DFT results

Y4SiAs2Se (I-4m2), Bi substituting for Se, 1 in 8 | GGA-PBEsol | density of states within about 0.4 eV of the Fermi energy 0.247 states/eV per atom
antiperovskite Mn4N (Pm-3m), H substituting for N, 1 in 7 | GGA-PBEsol (remark: doubtful) | density of states within about 0.4 eV of the Fermi energy 0.902 states/eV per atom | spin polarization P close to the Fermi level 41.47 %